{"formula": "ScVBr₆", "sg": "P3̄1m", "case": "titanium substituting for scandium, 1 of 6 replaced", "xc": "rVV10", "substitutional energy [eV]": 1.48}
{"formula": "WMoSi₄", "sg": "Imma", "case": "germanium substituting for silicon (next to 3 Mo, 5 Si and 2 W), 1 of 24 replaced", "xc": "PBEsol", "substitutional energy [eV]": 0.70}
{"formula": "rh-diindium trioxide", "case": "molybdenum substituting for indium, 1 of 16 replaced", "xc": "PBEsol", "substitutional energy [eV]": 0.83}
{"formula": "GeSi₄C", "sg": "P3m1", "case": "antimony substituting for germanium, 1 of 4 replaced", "xc": "PET-OMAD-S (machine-learned potential)", "substitutional energy [eV]": 0.70}